Simulation summary

## polar orthorhombic (Pca21) HfO2 with La on 12.5% of the cation sites and Nb on 12.5% of the cation sites, stress-free, one quasi-random Hf24La4Nb4O64 cell
r2SCAN+rVV10 results
Q_Bader(La), mean: 2.14 e
Q_Bader(Hf), mean: 2.73 e
Q_Bader(Nb), mean: 2.86 e
Q_Bader(O), mean: -1.33 e

## a-In–Ga–Zn–O with cation ratio In:Ga:Zn = 2:1:3, O atom (neighbours Zn at 1.95 Å (which has 3 O), Zn at 1.96 Å (4 O), In at 2.18 Å (4 O); 2.54 Å from the defect) at an O vacancy (charge +1; the missing O was bonded to 1 In and 2 Zn; nearest metals Zn at 1.5 Å, In at 2.0 Å, Zn at 2.6 Å, Zn at 3.3 Å and Zn at 3.4 Å)
HSE06 on r2SCAN geometries results
remark: a learned potential made the glass; it may ionize in a larger cell; this form is never the stable one in HSE06
s contribution to the local spin moment in the PAW sphere: 0.014 electrons
p contribution to the atom's net spin in its projector augmented-wave (PAW) sphere: 0.110 electrons

## diamond cubic Si (space group Fd-3m), N_Si–O_i, charge 0, spin 1/2, about C1 symmetry, nucleus: Si with 4 Si at 2.35 to 2.36 Å, 3.73 Å from the atom with the most spin
DFT-HSE06 results
remark: the isotropic part lacks core polarization
smallest-magnitude principal value of the ²⁹Si hyperfine tensor: -28.8 MHz
²⁹Si hyperfine parameter A2 (principal values ordered by magnitude): -30.2 MHz
²⁹Si principal hyperfine coupling constant of largest magnitude: -41.3 MHz

## gas-phase ion-pair formation e⁻ + GeMeI2 → GeMeI⁺ + I⁻ + e⁻
PBE0-D3(BJ)//ωB97X-D3(BJ) results
remark: not checked against measurements
0 K thermochemical limit for the reaction: 6.99 eV

## W native oxide, modeled as a-WO3 with 4.1 OH/nm², reaction O-H* + RuCpEt(CO)2 → O-Ru(C5H5)(CO)2* + C2H6 (RuCpEt(CO)2 = dicarbonyl(cyclopentadienyl)(ethyl)ruthenium), in-plane cell area 1.46 nm², pressure of the gas 10 Pa
transition-state theory on r2SCAN+rVV10 results
remark: this method missed its lab check on sticking probabilities; a lower path may exist; one patch of a glass that a learned potential made
log10 of the site-normalized net reaction rate in s⁻¹ at 150 °C, with competing channels neglected: 0.0
log10 of the site-normalized net reaction rate in s⁻¹ at 250 °C, with competing channels neglected: -0.2
log10 of the site-normalized net reaction rate in s⁻¹ at 350 °C, with competing channels neglected: -0.3
log10 of the site-normalized net reaction rate in s⁻¹ at 450 °C, with competing channels neglected: -0.4

## a-In–Ga–Zn–O with cation ratio In:Ga:Zn = 2:1:2, O atom (bonded to 2 In, 1 Ga and 1 Zn at 2.01 to 2.26 Å), pristine, quenched model 4
HSE06 on r2SCAN geometries results
remark: such values missed their lab check; a learned potential made the glass
¹⁷O NMR quadrupolar coupling parameter C_Q: 2.56 MHz

## loss of one H atom from adsorbed SiH3F to the Ir(211) surface, leaving SiH2F* and H*
harmonic transition-state theory on rev-vdW-DF2 results
remark: this method missed its lab check on barriers; a pose with a barely broken bond is lower; it probably has a faster way to split; no saddle was found on the path
log10 of the backward rate constant in site⁻¹ s⁻¹ at 300 °C and unit coverages: -2.5

## gaseous RhH(PF3)2⁻, doublet, anion of: hydridobis(trifluorophosphine)rhodium
ωB97X-D3(BJ) results
charge on the Rh atom from Hirshfeld population analysis (HPA): -0.15 e
charge on the H atom from Hirshfeld population analysis (HPA): -0.16 e
Hirshfeld charge on each trifluorophosphine ligand: -0.34 e
Hirshfeld spin population ρ_spin(Rh): 0.63
Hirshfeld spin population ρ_spin(H): 0.11
Hirshfeld spin population on each trifluorophosphine ligand: 0.13

## amorphous phase of InGaZnO4 (3 K/ps quench), O atom (bonded to 1 In, 2 Ga and 1 Zn; 3.20 Å from the defect) at an O vacancy holding one H (charge +1; as H on metal; the missing O was bonded to 3 In; nearest metals In at 2.1 Å, In at 2.1 Å, In at 2.2 Å, Zn at 2.9 Å and Ga at 3.4 Å)
HSE06 on r2SCAN geometries results
remark: such values missed their lab check; a learned potential made the glass; the sign means little, as η is near 1
¹⁷O NMR quadrupolar coupling parameter C_Q: -1.72 MHz

## amorphous In-Zn mixed oxide with a molar In-to-Zn ratio of 1:2, H atom (neighbours Zn at 1.76 Å (which has 4 O), Zn at 1.78 Å (3 O); nearest O at 2.35 and 2.64 Å) with the most spin in its sphere at interstitial H (charge 0; as H on metal; nearest metals Zn at 1.8 Å, Zn at 1.8 Å, In at 3.0 Å, In at 3.1 Å and Zn at 3.2 Å)
LAK on r2SCAN geometries results
remark: a learned potential made the glass; the structure isn't a minimum in HSE06; this form is never the stable one in HSE06
s contribution to the local spin moment in the PAW sphere: 0.169 electrons

## perovskite SrTiO3:Ca (4 Ca_Sr per 8 f.u.), single SQS, (001) film under +1% biaxial strain, space group Pm, pseudocubic axes a ≤ b
PBEsol on r2SCAN+rVV10 geometries results
remark: not checked against measurements; for one orientation of the dopants
mean Born dynamical charge of strontium in the a direction: 2.66 e
⟨Z*bb⟩ of Sr: 2.57 e
mean Born effective charge Z*cc of Sr: 2.47 e
mean Born dynamical charge of calcium in the a direction: 2.47 e
⟨Z*bb⟩ of Ca: 2.56 e
mean Born effective charge Z*cc of Ca: 2.57 e

## the reaction CH2CHCH* → CHCHCH* + H* on Ni-terminated δ-Ni2Si(100) (axes b < a < c)
rev-vdW-DF2 results
remark: not checked against measurements
ΔEr (each adsorbed species calculated separately): 0.05 eV